DFT results

When Cu2CdPbS4 (space group I-42m) is calculated with HSE (remark: doubtful), the computed band gap is 0.3 eV.

We ran HSEsol on PbGe7 (space group I-42m) and found that its computed band gap is 0.0 eV.

We ran HSE on orthorhombic ScCuRhSi2 (space group F222, #22) and found that its computed band gap is 0.0 eV.

We ran MGGAC on ZnTiN2 (space group P3m1) and found that its computed band gap is 1.6 eV.

When tetragonal GaAl2P2Sb (space group I-4m2, #119) (+2% isotropic strain within the (001) plane) is calculated with HSE, the computed band gap is 1.7 eV.

We ran N12-SX on HfO2 (space group P42/nmc) and found that its computed band gap is 6.6 eV. As measured, HfO2 (amorphous) has a band gap of 5.7 eV (electron energy loss spectroscopy).

We ran GW (G₀W₀@HSE06) on monoclinic RbTlPdF3Br (space group Pm, #6) (-1% isotropic strain within the (001) plane) and found that its computed band gap is 4.8 eV.

We ran N12 on tetragonal ordered PdIn0.5Al0.5 (space group P4/mmm, #123) and found that its computed band gap is 0.0 eV.

When orthorhombic TeO2 (space group Fdd2, #43) is calculated with vdW-DF-cx, the computed band gap is 3.3 eV. Measurements on TeO2 (amorphous) find an optical gap of 3.79 eV (UV optical absorption).

We ran HSEsol on AuPdIn2 (space group Pm) and found that its computed band gap is 0.0 eV.

We ran HSE on Si (space group C2/m) (+4.5% biaxial strain in the (001) plane, other dimensions held) and found that its computed band gap is 0.7 eV. Experiment gives unstrained Si (phase not stated) a band gap of 1.12 eV (indirect, intrinsic).

We ran rSCAN on tetragonal ScGa2AlN4 (space group P-4m2, #115) (biaxially strained by -3% in the (110) plane, cell otherwise fixed) and found that its computed band gap is 3.1 eV.